Computed values

Within r2SCAN ΔSCF on HSE06 geometries, a Si atom (bonded to 1 H at 1.46 Å and 3 O at 1.63 Å; 5.8 Å into the amorphous SiO2 from the interface) in a stack of SiO2/Si(001) structure after nitridation (remark: atoms' shifts narrowly missed their lab check; one small model of the interface; the frozen core made Si's shifts 12% too large in test molecules; includes this model's interface dipole) is found to have a core-level shift (CLS) of Si 2p from its mean binding energy at interior sites of the silicon layer of 3.57 eV.
A nearest-neighbor Sb_Si–Cl_i pair in diamond cubic silicon (charge 0, atom: Si with 1 Cl at 2.08 Å and 3 Si at 2.32 to 2.34 Å, 2.1 Å from the defect) was studied in HSE06 ΔSCF on r2SCAN geometries (remark: such values missed their lab check; one k-point can split like atoms by about 0.3 eV; the frozen core may make Si's shifts 10 to 20% too large), where its Si 2p BE shift vs. pristine crystal equals 0.43 eV.
Within r2SCAN ΔSCF on HSE06 geometries, a Si atom (bonded to 4 C at 1.78 to 1.93 Å; 1.8 Å from the defect's centre; 1.3 Å into the 4H-SiC from the interface at the C face (000-1) of 4H-SiC) at a C dangling bond (backed by three Si) (charge -1; 0.8 Å into the 4H-SiC from the interface at the C face (000-1) of 4H-SiC) in a stack of SiO2 on the polar faces of 4H-SiC (model 3) (remark: atoms' shifts narrowly missed their lab check; one small model of the interface; the frozen core made Si's shifts 12% too large in test molecules) is found to have a Si 2p core-level shift relative to the same atom in the defect-free structure of -1.02 eV.